Computed values

compound	symmetry	system	functional	result
molybdenum trioxide	Pna21, orthorhombic	O interstitial, at the chemical potential limit most favorable to the defect	r2SCAN with HSE06 band edges	E_form at the VBM (q = +2) 0.05 eV; E_form at the VBM (q = +1) 1.03 eV; E_form at the VBM (q = 0) 2.91 eV; E_form at the VBM (q = -1) 5.95 eV; E_form at the VBM (q = -2) 7.50 eV
antimony trisulfide	C2/m, monoclinic	H interstitial, at the chemical potential limit most favorable to the defect	r2SCAN+rVV10 with HSE06 band edges	defect formation enthalpy with the Fermi energy at midgap 0.84 eV
AuCdCsS2	Cmme, orthorhombic	(111) surface plane, half a layer of Cs termination above half a layer of Au, half a layer of Cs and Cd, from the bulk band edges	HSE06 hybrid DFT	ionization potential (IP) 4.8 eV
C12H10Dy2O16	P-1, triclinic	(100) surface plane, H termination above H, HO (out of DyCHO3), O (out of HO), H (out of HO), O, DyCO2 (out of DyCHO3), H and 2 C	r2SCAN+rVV10	Δz of surface H (positive away from the slab center) -0.14 Å
BClO7Tm4	P21/c, monoclinic	O interstitial, at the chemical potential limit most favorable to the defect	r2SCAN with HSE06 band edges	defect formation enthalpy with the Fermi energy at midgap 0.89 eV
iron(II) titanate	P1, triclinic	(001) surface plane, Fe termination above 3 O, from the bulk band edges	r2SCAN+U	ionization potential (IP) 4.9 eV
La3SbSe6	Cmc21, orthorhombic	(021) surface plane, Se termination above Sb, from the bulk band edges	HSE06 hybrid DFT	ionization potential (IP) 5.3 eV
lutetium oxybromide	P4/nmm, tetragonal	-	r2SCAN+rVV10	single-layer strain on separation from the parent crystal -0.2 %; interlayer d-spacing of the bulk 8.30 Å; shortest distance between atoms in adjacent layers 3.87 Å